Calculated properties

Li2GaAlO4 (Pmn2_1); PBEsol; volume 10 Å³/atom
V2WCr2 (R-3m); LAK; theoretical band gap 0.0 eV
PbCdSn2Te4 (P2/m); PBEsol; shear modulus (Hill average) 21.70 GPa; Young's modulus (Hill average) 56.57 GPa; Poisson's ratio (Hill average) 0.303; longitudinal speed of sound in a polycrystal 3.260 km/s; transverse speed of sound in a polycrystal 1.733 km/s; elastic Debye temperature 184.2 K
TaCr2B4 (Immm); PBEsol; volume 9 Å³/atom